Computed values

Q: What does r²SCAN give for AgKS2SeZr (space group P2_1/m)?
A: The electron mass parallel to the b-axis is 0.47 m₀, the CB effective mass m_e* at 5° from the a* direction is 1.4 m₀ and the electron effective mass m_e* at 5° from c is 4.5 m₀.